Task: estimate the ωB97M-V/SMD//B3LYP-D4 result for the second transition state in the aqueous cleavage of the Ge-Ge bond of Ge(GeH3)(OH)2-GeH3 (a cluster model of germanium) by HF (3 further explicit waters, etchant at 1 mol/L, associative path; at this point: Ge-Ge breaks).
Answer: Wiberg bond index of the Ge–Ge bond to the leaving group 0.07, IAO-derived charge of the germanium center 1.37 e and IAO partial charge of the leaving germanium atom -0.38 e

Task: estimate the r2SCAN+rVV10 result for the reaction Si-O + HCl → Si-Cl + H-O of one molecule with one Si-O bond in amorphous organosilica (SiCOH) with a quarter of its siloxane linkages replaced by Si-CH2-Si (represented by Si32C16O48H32) (for one representative 1.62 Å Si–O bond, attacked Si coordinated by 4 O, leaving O by 2 Si, Si–O–Si angle 144°) (remark: the glass is a bond-switching model).
Answer: zero-point energy correction to the pre-reaction complex energy (relative to the free gas and the empty glass) 0.05 eV

Q: What does transition-state theory on optB88-vdW//r2SCAN+rVV10 give for Mo(C6H6)2 adsorbed on AlN(0001) with θ(NH2) = 0.75 and θ(NH3) = 0.25 per top-layer Al atom (supercell area 1.00 nm², p_gas = 10 Pa) (remark: not checked against measurements; a structure isn't fully relaxed; the polar slab has an unscreened field)?
A: The log10(θ) at adsorption-desorption equilibrium for the intact molecule, 250 °C, reactions ignored is -6.2.

Q: What does harmonic transition-state theory on rev-vdW-DF2 give for CHNH2* → CHNH* + H* on the Al-terminated Al3Ta(110) surface (remark: this method missed its lab check on barriers)?
A: The base-10 logarithm of the forward reaction rate constant in s⁻¹ at 200 °C is 0.7, the base-10 logarithm of the forward reaction rate constant in s⁻¹ at 300 °C is 2.9, the base-10 logarithm of the forward reaction rate constant in s⁻¹ at 400 °C is 4.5 and the log10(k_rev/s⁻¹) at 300 °C, per site at unit coverages is 2.8.

Task: estimate the transition-state theory on optB88-vdW//r2SCAN+rVV10 result for the reaction butanal → C4H7O* + H* (as an enolate) on amorphous Al2O3 with 7.2 OH per nm² (1.11 nm² cell, gas at 10 Pa) (remark: r2SCAN+rVV10 missed its lab check on sticking probabilities; a by-product's leaving isn't counted; includes a surface proton's move; one patch of a glass that a learned potential made; the product can fall back, so it assumes a further step that takes 1 s; the slab has a lower form; with estimated vibrations).
Answer: common logarithm of the net per-site reaction rate in s⁻¹ at 150 °C, competition from other reactions ignored -12.5, common logarithm of the net per-site reaction rate in s⁻¹ at 250 °C, competition from other reactions ignored -12.9, common logarithm of the net per-site reaction rate in s⁻¹ at 350 °C, competition from other reactions ignored -13.2 and common logarithm of the net per-site reaction rate in s⁻¹ at 450 °C, competition from other reactions ignored -13.4

Q: What does r2SCAN+rVV10 with spin–orbit coupling give for isolated aluminum adatom on an unsupported 2H-MoS2 monolayer (remark: depends on the cell's size; a carrier spreads over the cell; such values missed their lab check)?
A: The transition level ε(+/0) measured from the VBM is 1.30 eV, the transition level ε(+/0) measured down from the CBM is 0.43 eV and the (+1/0) transition level referenced to vacuum is -4.83 eV.

Task: estimate the HSE06 on r2SCAN geometries result for an O atom (bonded to 2 In and 1 Ga; 2.34 Å from the defect) at an O vacancy holding two H (charge +2; as one H on metal and a hydroxyl; the missing O was bonded to 2 In, 1 Ga and 1 Zn; nearest metals In at 2.1 Å, Zn at 2.2 Å, In at 2.2 Å, Ga at 2.4 Å and Ga at 3.7 Å) in amorphous In-Ga-Zn oxide (In:Ga:Zn = 10:1:1) (remark: such values missed their lab check; a learned potential made the glass).
Answer: NQCC C_Q for ¹⁷O 4.60 MHz

Q: What does r2SCAN + T-matrix and Boltzmann transport give for La incorporated on the B sublattice (La_B) in c-BN (neutral, defect concentration 1 × 10²⁰ cm⁻³) (remark: this method missed its lab check)?
A: The average inverse phonon lifetime due to defects at 3 THz is 10 ns⁻¹, the average inverse phonon lifetime due to defects at 4 THz is 260 ns⁻¹, the average inverse phonon lifetime due to defects at 6 THz is 140 ns⁻¹, the average inverse phonon lifetime due to defects at 8 THz is 74 ns⁻¹, the average inverse phonon lifetime due to defects at 12 THz is 100 ns⁻¹ and the average inverse phonon lifetime due to defects at 16 THz is 140 ns⁻¹.